DFT results

With HSE, we obtain for RbCdClBr2 [P21/m] ((001) plane strained biaxially by +1.5%, remaining dimensions unchanged) a calculated energy gap of 4.21 eV. Calculations on AlB4N5 [R3m] (at 10 GPa) with PET-OMAD-S (machine-learned potential) yield an average lattice thermal conductivity at 300 K of 194.1 W/m-K, a κ_lat ⊥ c at 300 K of 257.9 W/m-K and an isotopically pure lattice thermal conductivity κ_pure at 300 K, averaged over x, y and z of 233.0 W/m-K.